First-principles data

Within HSE06 on r²SCAN geometries, a Ga atom (bonded to 5 O at 1.89 to 2.13 Å) in amorphous InGaZnO4 generated with a cooling rate of 270 K/ps (defect-free, melt-quenched sample 5) (remark: such values missed their lab check; a learned potential made the glass) is found to have a ⁷¹Ga quadrupole coupling constant (C_Q) of -23.0 MHz.

Within HSE06 on r²SCAN geometries, a Ga atom (bonded to 4 O; 3.20 Å from the defect) at an O vacancy (charge 0; the missing O was bonded to 4 Ga; nearest metals Ga at 1.8 Å, Ga at 2.1 Å, Ga at 2.3 Å, Ga at 2.3 Å and Ga at 3.2 Å) in amorphous InGaO_x (In/Ga = 1/2) (remark: such values missed their lab check; a learned potential made the glass) is found to have a ⁷¹Ga quadrupole coupling constant (C_Q) of -24.9 MHz.

Within r2SCAN, a Ga atom (bonded to 4 O; to 5 O without the defect; 2.39 Å from the defect) at an O vacancy holding one H (charge +1; as H on metal; the missing O was bonded to 3 Ga; nearest metals Ga at 1.8 Å, Ga at 2.2 Å, Ga at 2.4 Å, Ga at 3.3 Å and Ga at 3.5 Å) in amorphous GaZnO_x (Ga/Zn = 5/1) (remark: such values missed their lab check; a learned potential made the glass) is found to have a ⁷¹Ga quadrupole coupling constant (C_Q) of 38.2 MHz and an asymmetry parameter of the nuclear quadrupole interaction of 0.30.

A Ga atom (bonded to 5 O; 2.34 Å from the defect) at an O vacancy holding two H (charge +2; as one H on metal and a hydroxyl; the missing O was bonded to 1 In and 3 Zn; nearest metals In at 2.0 Å, Zn at 2.1 Å, Zn at 2.3 Å, Zn at 2.8 Å and Zn at 3.1 Å) in a-In–Ga–Zn–O with cation ratio In:Ga:Zn = 3:1:1 was studied in r2SCAN (remark: such values missed their lab check; a learned potential made the glass), where its ⁷¹Ga quadrupole coupling constant (C_Q) equals 13.2 MHz and its asymmetry parameter of the nuclear quadrupole interaction equals 0.86.

A Ga atom (bonded to 4 O; 3.80 Å from the defect) at an O vacancy holding two H (charge +2; as one H on metal and a hydroxyl; the missing O was bonded to 3 Ga; nearest metals Ga at 1.8 Å, Ga at 1.8 Å, Ga at 2.6 Å, Ga at 3.1 Å and Ga at 3.5 Å) in Ga2O3 with an amorphous structure was studied in r2SCAN (remark: such values missed their lab check; a learned potential made the glass), where its ⁷¹Ga quadrupole coupling constant (C_Q) equals 22.4 MHz and its asymmetry parameter of the nuclear quadrupole interaction equals 0.23.

Within HSE06 on r²SCAN geometries, a Ga atom (bonded to 4 O; 3.42 Å from the defect) at interstitial H (charge -1; as H on metal; nearest metals In at 1.8 Å, Zn at 2.0 Å, In at 2.8 Å, Ga at 2.9 Å and Zn at 3.2 Å) in a-In–Ga–Zn–O with cation ratio In:Ga:Zn = 1:3:2 (remark: such values missed their lab check; a learned potential made the glass; usually not the lowest form at this charge) is found to have a ⁷¹Ga quadrupole coupling constant (C_Q) of 13.6 MHz.

Within HSE06 on r²SCAN geometries, a Ga atom (bonded to 5 O; 3.52 Å from the defect) at interstitial H (charge +1; as a hydroxyl; nearest metals Ga at 2.4 Å, Ga at 2.5 Å, In at 2.7 Å, Ga at 2.8 Å and Ga at 3.0 Å) in amorphous InGaO_x (In/Ga = 1/5) (remark: such values missed their lab check; a learned potential made the glass) is found to have a ⁷¹Ga quadrupole coupling constant (C_Q) of 20.0 MHz.

A Ga atom (bonded to 4 O; 2.91 Å from the defect) at an O vacancy holding one H (charge -1; as H on metal; the missing O was bonded to 2 Ga and 2 Zn; nearest metals Ga at 1.1 Å, Ga at 1.7 Å, Zn at 2.5 Å, Ga at 3.2 Å and Zn at 3.4 Å) in amorphous GaZnO_x (Ga/Zn = 2/1) was studied in r2SCAN (remark: such values missed their lab check; a learned potential made the glass; metals trap two of the electrons, and in HSE06 such forms are almost never as stable as charge +1; includes a lasting rearrangement of the glass), where its ⁷¹Ga quadrupole coupling constant (C_Q) equals -10.4 MHz and its asymmetry parameter of the nuclear quadrupole interaction equals 0.87.

Within r2SCAN, a Ga atom (bonded to 4 O at 1.82 to 1.89 Å) in amorphous In-Ga-Zn oxide (In:Ga:Zn = 4:2:3) (defect-free, quenched sample 3) (remark: such values missed their lab check; a learned potential made the glass) is found to have a ⁷¹Ga quadrupole coupling constant (C_Q) of 17.3 MHz and an asymmetry parameter of the nuclear quadrupole interaction of 0.65.

Within LAK on r²SCAN geometries, a Ga atom (bonded to 4 O; 3.69 Å from the defect) at interstitial H (charge -1; as H on metal; nearest metals Zn at 1.6 Å, Zn at 1.7 Å, Zn at 2.2 Å, Zn at 2.8 Å and Zn at 3.2 Å) in amorphous Ga-Zn oxide (Ga:Zn = 1:5) (remark: such values missed their lab check; a learned potential made the glass; usually not the lowest form at this charge; includes a lasting rearrangement of the glass) is found to have a ⁷¹Ga quadrupole coupling constant (C_Q) of 17.7 MHz.

Within r2SCAN, a Ga atom (bonded to 5 O at 1.86 to 2.06 Å) (the highest in coupling of 3 such) in a-In–Ga–Zn–O with cation ratio In:Ga:Zn = 2:2:1 (defect-free, melt-quenched sample 5) (remark: such values missed their lab check; a learned potential made the glass) is found to have a ⁷¹Ga quadrupole coupling constant (C_Q) of 3.3 MHz and an asymmetry parameter of the nuclear quadrupole interaction of 0.42.

A Ga atom (with a share of the trapped electrons; neighbours O at 1.90, 1.92 and 1.92 Å; nearest metal Zn at 2.45 Å; 1.6 Å from the defect) at an O vacancy (charge 0; the missing O was bonded to 1 Ga and 2 Zn; nearest metals Zn at 1.6 Å, Ga at 1.6 Å, Zn at 2.2 Å, Zn at 2.6 Å and Ga at 3.3 Å) in amorphous In-Ga-Zn oxide (In:Ga:Zn = 1:3:6) was studied in LAK on r²SCAN geometries (remark: such values missed their lab check; a learned potential made the glass), where its ⁷¹Ga quadrupole coupling constant (C_Q) equals -24.2 MHz and its asymmetry parameter of the nuclear quadrupole interaction equals 0.23.